Simulation summary

Q: What does vdW-DF3-opt2 give for HfPo2Te3 (Cmcm)?
A: The mass per unit volume is 7.83 g cm⁻³ and the density of states at the Fermi energy is 0.12 per eV per atom.

Q: What does r²SCAN give for Rb3KLi2Fe2F12 (Pn-3m)?
A: The mass per unit volume is 3.99 g cm⁻³, the energy above the convex hull of competing phases is 3 meV atom⁻¹ and the energy of cohesion is 4.27 eV atom⁻¹.

Q: What does r²SCAN give for Cu3Au-type Pt3Ti?
A: The mass per unit volume is 17.44 g cm⁻³, the energy above the convex hull of competing phases is -63 meV atom⁻¹, the energy of cohesion is 6.35 eV atom⁻¹ and the density of states at the Fermi energy is 0.25 per eV per atom.

Task: estimate the r²SCAN result for AlGaLaN3 (Cc).
Answer: mass per unit volume 5.66 g cm⁻³, energy above the convex hull of competing phases 48 meV atom⁻¹ and energy of cohesion 5.36 eV atom⁻¹

Q: What does r2SCAN+U give for Ag3VO4 (C2/c)?
A: The mass per unit volume is 6.29 g cm⁻³ and the energy above the convex hull of competing phases is -47 meV atom⁻¹.

Q: What does r²SCAN give for lead niobate (C2/c)?
A: The mass per unit volume is 6.83 g cm⁻³, the energy above the convex hull of competing phases is -16 meV atom⁻¹ and the energy of cohesion is 6.24 eV atom⁻¹.
In experiments on PbNb2O6 (phase not stated), the density is 6.6 g/cm³ (298 K).

Task: estimate the r2SCAN+D4 result for OSb2Te2 (R-3m).
Answer: mass per unit volume 6.48 g cm⁻³

Task: estimate the r²SCAN result for Ba2Ir2KLiO9 (P63/mmc).
Answer: mass per unit volume 6.64 g cm⁻³ and energy of cohesion 4.79 eV atom⁻¹

Task: estimate the r²SCAN result for Mo5O8Sr (P21/c).
Answer: mass per unit volume 7.08 g cm⁻³, energy above the convex hull of competing phases -74 meV atom⁻¹ and energy of cohesion 5.93 eV atom⁻¹

Task: estimate the r²SCAN result for Ga2Nb4O13 (C2/m).
Answer: mass per unit volume 4.83 g cm⁻³, energy above the convex hull of competing phases 10 meV atom⁻¹ and energy of cohesion 6.27 eV atom⁻¹

Task: estimate the r²SCAN result for CrB (Cmcm).
Answer: mass per unit volume 6.31 g cm⁻³, energy of cohesion 5.26 eV atom⁻¹ and density of states at the Fermi energy 0.53 per eV per atom
When it is measured, the density is 6.1 g/cm³ (δ, orthorhombic).

Task: estimate the r2SCAN+rVV10 result for H2MoS2Ti (Pmc21).
Answer: mass per unit volume 5.01 g cm⁻³, energy above the convex hull of competing phases 168 meV atom⁻¹, energy of cohesion 4.27 eV atom⁻¹ and density of states at the Fermi energy 0.13 per eV per atom

Task: estimate the r²SCAN result for hexagonal diplatinum silicide.
Answer: mass per unit volume 15.90 g cm⁻³, energy above the convex hull of competing phases 122 meV atom⁻¹, energy of cohesion 5.99 eV atom⁻¹ and density of states at the Fermi energy 0.18 per eV per atom
As measured, it has a density of 16.271 g/cm³ (β, Fe2P type, X-ray density).

Q: What does r²SCAN give for AlCsHg2Se4 (P3121)?
A: The mass per unit volume is 5.68 g cm⁻³, the energy above the convex hull of competing phases is 23 meV atom⁻¹ and the energy of cohesion is 2.72 eV atom⁻¹.

Q: What does r2SCAN+rVV10 give for Cu3Sn (P63/mmc)?
A: The mass per unit volume is 9.28 g cm⁻³, the energy above the convex hull of competing phases is 13 meV atom⁻¹, the energy of cohesion is 3.96 eV atom⁻¹ and the density of states at the Fermi energy is 0.24 per eV per atom.
Experiment gives Cu3Sn (phase not stated) a density of 8.9 g/cm³ (298 K).

Q: What does r2SCAN+rVV10 give for BiLi2S4Sb (P2/m)?
A: The mass per unit volume is 4.75 g cm⁻³, the energy above the convex hull of competing phases is 24 meV atom⁻¹ and the energy of cohesion is 3.40 eV atom⁻¹.

Task: estimate the r2SCAN+rVV10 result for AgAu14Mg (P4/mmm).
Answer: mass per unit volume 17.49 g cm⁻³, energy above the convex hull of competing phases 3 meV atom⁻¹, energy of cohesion 3.76 eV atom⁻¹ and density of states at the Fermi energy 0.26 per eV per atom

Task: estimate the r²SCAN result for CaZn2Si4As6 (P3).
Answer: mass per unit volume 3.84 g cm⁻³ and energy of cohesion 3.29 eV atom⁻¹

Q: What does r2SCANh give for NbNdO6Ti (Pna21)?
A: The mass per unit volume is 5.77 g cm⁻³.

Q: What does r²SCAN give for 3C-carborundum (F-43m)?
A: The mass per unit volume is 3.22 g cm⁻³, the energy above the convex hull of competing phases is -299 meV atom⁻¹ and the energy of cohesion is 6.44 eV atom⁻¹.
When it is measured, the density is 3.2 g/cm³ (3C, 300 K) and the cohesive energy is 6.15 eV per atom (zincblende).

Q: What does PBEsol give for Ag3Se2Te (Imm2)?
A: The mass per unit volume is 6.92 g cm⁻³, the energy above the convex hull of competing phases is 96 meV atom⁻¹ and the density of states at the Fermi energy is 0.58 per eV per atom.

Task: estimate the r2SCAN+U result for γ-tungstic oxide.
Answer: mass per unit volume 7.21 g cm⁻³ and energy above the convex hull of competing phases -57 meV atom⁻¹
Experimentally, it has a density of 7.16 g/cm³ (specific gravity).

Q: What does r2SCAN+rVV10 give for OPbRa3 (P63/mmc)?
A: The mass per unit volume is 8.29 g cm⁻³, the energy above the convex hull of competing phases is 26 meV atom⁻¹ and the energy of cohesion is 3.60 eV atom⁻¹.

Q: What does r²SCAN give for alpha-SnO (P4/nmm)?
A: The mass per unit volume is 6.25 g cm⁻³, the energy above the convex hull of competing phases is 41 meV atom⁻¹ and the energy of cohesion is 4.41 eV atom⁻¹.
In experiments on SnO (P4/nmm), the density is 6.32 g/cm³ (black tetragonal) and the cohesive energy is 833 kJ/mol (heats of formation).